DFT results

compound & symmetry & case & functional & remark & result \\
\hline
monoclinic KTlPb$_{2}$S$_{3}$ & No. 11 & - & r²SCAN+rVV10 & - & mean atomic volume 28.9 A^3/atom \\
tetragonal CsK$_{4}$Br$_{5}$ & No. 129 & - & r²SCAN+rVV10 & - & calculated density 3.03 g/cm^3; E$_{hull}$ (compound itself excluded from the hull) 29 meV per atom; atomisation energy per atom 3.15 eV per atom \\
cubic Ni$_{6}$SiO$_{8}$ & No. 225 & - & r²SCAN+U & - & energy by which FM order is favored over the best competing order -96 meV per magnetic atom \\
tetragonal Zr$_{2}$Cu & No. 140 & spin polarisation off & r2SCAN & - & bulk modulus 114 GPa \\
tetragonal KAuSe$_{2}$ & No. 127 & - & HSE06 & - & calculated minimum direct band gap 1.90 eV \\
CaMn2Br6 & Pnnm & - & a study of an altermagnet's splitting in HSE06 (with r²SCAN+U+rVV10's k-mesh correction) & from a coarse k-mesh & HSE06-calculated average altermagnetic (AM) splitting of opposite-spin bands 0.041 eV \\
tetragonal La$_{4}$Cu$_{2}$O$_{4}$S$_{3}$ & No. 139 & - & r²SCAN+rVV10 & - & calculated density 6.07 g/cm^3; E$_{hull}$ (compound itself excluded from the hull) 29 meV per atom; atomisation energy per atom 6.26 eV per atom \\
tetragonal NiRh$_{2}$IrAl$_{4}$ & No. 123 & - & r2SCAN & - & ΔE$_{f}$ -0.99 eV per atom \\
tetragonal HgPdF$_{4}$ & No. 127 & - & r2SCAN & - & ΔE$_{f}$ -1.46 eV per atom \\
KTlS2 & I-4m2 & - & HSEsol & - & calculated electronic band gap 1.73 eV \\
FePS & P213 & - & PBE & - & magnetization M 0.33 μB per atom \\
ScFe2Ge2 & I4/mmm & - & PBE & - & calculated density 6.55 g/cm^3; E$_{hull}$ (compound itself excluded from the hull) 77 meV per atom; atomisation energy per atom 4.66 eV per atom; Fermi-level density of states 0.48 per eV per atom \\
CaMgAu5 & I-4m2 & - & r2SCAN & - & mean atomic volume 19.4 A^3/atom \\
cubic NaCaBi & No. 216 & start: r²SCAN & G0W0@r²SCAN & - & minimum direct G0W0 band gap (r2SCAN starting point) 2.09 eV; minimum direct gap minus fundamental gap from G0W0 on top of r2SCAN 0.00 eV \\
hexagonal AcCuSn & No. 194 & - & r2SCAN & - & mean atomic volume 27.4 A^3/atom \\
TaV2B2 & Pmc21 & - & r2SCAN & - & modulus of rigidity (G) 202 GPa; elastic modulus 485 GPa \\